Calculated properties

Cl₂ on the pristine trigonal α-quartz SiO₂ (0001) surface closed by siloxane bridges, adsorbed as the whole molecule, 0.70 per square nanometre by HSE06-D3//r2SCAN+rVV10 (remark: not checked against measurements) → adsorption energy, defined as E(adsorbate/surface) − E(surface) − E(free adsorbate) -0.24 eV
adsorbed CO₂ on NiAl(110) (mixed Al/Ni termination, CO precoverage 4.3 nm⁻²), 0.94 nm² of surface per periodic cell by RPBE//rev-vdW-DF2 (remark: the same calculation in rev-vdW-DF2 missed its lab check on clean surfaces) → energy of adsorption (negative = exothermic) 0.23 eV, E_ads − E_ads(clean surface), positive if weaker 0.04 eV
AlH₃_ads on rhodium (111) by RPBE//rev-vdW-DF2 (remark: the same calculation in rev-vdW-DF2 missed its lab check) → energy of adsorption (negative = exothermic) -3.10 eV, formation energy referenced to solid aluminum and H₂ gas -1.80 eV
NF3 adsorbed on amorphous Al2O3 with 7.2 OH per nm², coverage 0.90 per nm², intact by r2SCAN+rVV10 (remark: not checked against measurements; one small patch, and a learned potential made the glass; the surface is metastable, as it has a lower form) → adsorption energy, defined as E(adsorbate/surface) − E(surface) − E(free adsorbate) -0.40 eV
CH₃CHCHCCH_ads on molybdenum (321) by r2SCAN+rVV10//rev-vdW-DF2 (remark: the same calculation in rev-vdW-DF2 missed its lab check) → energy of adsorption (negative = exothermic) -5.07 eV, E_form using CH₄ gas and H₂ gas as references 3.07 eV
atomic oxygen on Ru(0001) precovered with a monolayer of H at fcc hollow sites, 0.99 adsorbates per nm² by RPBE (remark: not checked against measurements; at best metastable, as a reacted form is lower in r2SCAN+rVV10; a bond of the surface opens) → adsorption energy, defined as E(adsorbate/surface) − E(surface) − E(free adsorbate) -3.49 eV, adsorption energy referenced to half a gas-phase O₂ molecule -0.59 eV
SiH₃I on the mixed nickel/silicon-terminated NiSi (111) surface by rev-vdW-DF2 (remark: this method missed its lab check) → energy of adsorption (negative = exothermic) -0.54 eV, formation energy E_f with respect to gaseous SiH₄, HI and H₂ -1.19 eV
HfCl4 adsorbed on amorphous HfO2 with 6.7 F per nm², coverage 0.84 per nm², intact by rev-vdW-DF2//r2SCAN+rVV10 (remark: not checked against measurements; one small patch, and a learned potential made the glass; the surface is metastable, as it has a lower form; a bond of the surface opens) → adsorption energy, defined as E(adsorbate/surface) − E(surface) − E(free adsorbate) -1.41 eV
WF₆ adsorbed on the fluorinated m-ZrO₂(-111) surface with a surface F density of 18.0 nm⁻², adsorbed as the whole molecule, 0.75 per square nanometre by rev-vdW-DF2//r2SCAN+rVV10 (remark: not checked against measurements; the surface is metastable, as it has a lower form) → adsorption energy, defined as E(adsorbate/surface) − E(surface) − E(free adsorbate) -0.28 eV
SiMe4 adsorbed on Si(100)-(2×1), with one F on each dimer atom, adsorbed as the whole molecule, 0.85 per square nanometre by HSE06-D3//r2SCAN+rVV10 (remark: not checked against measurements) → adsorption energy, defined as E(adsorbate/surface) − E(surface) − E(free adsorbate) -0.31 eV
H₂O adsorbed on fluorinated rutile TiO₂(110) with 5.2 terminal and 5.2 bridging F per nm², adsorbed as the whole molecule, 0.87 per square nanometre by HSE06-D3//r2SCAN+rVV10 (remark: not checked against measurements; depends on the slab's thickness; the surface is metastable, as it has a lower form) → adsorption energy, defined as E(adsorbate/surface) − E(surface) − E(free adsorbate) -0.43 eV
NH₃ on a TiN(111) slab whose next N layer is fully exchanged for O, adsorbed as the whole molecule, 1.08 per square nanometre by RPBE (remark: not checked against measurements; the slab relaxes otherwise than in r2SCAN+rVV10; an idealized termination) → adsorption energy, defined as E(adsorbate/surface) − E(surface) − E(free adsorbate) -0.47 eV
tricarbonyl(1,3-cyclohexadiene)ruthenium adsorbed on β-Si3N4(0001) with 6.0 NH2 and 6.0 NH per nm², adsorbed as the whole molecule, 0.67 per square nanometre by HSE06-D3//r2SCAN+rVV10 (remark: not checked against measurements) → adsorption energy, defined as E(adsorbate/surface) − E(surface) − E(free adsorbate) -0.68 eV